We ran PBEsol ΔSCF on r2SCAN+rVV10 geometries on a surface Ga atom (bonded to 3 N, and to I of the adsorbate; 0.1 Å below the adsorbate-free surface's top heavy atom) beside reacted SiH2I2 (split into H2ISi (on Ga and N) and I (on Ga)) on bare GaN(10-10) (coverage 1.01 per nm²) (remark: its lab check passed, but had no case like this; other products may be lower) and found that its EB(Ga 2p3/2) − EB(substrate Ga 2p3/2) is 0.27 eV.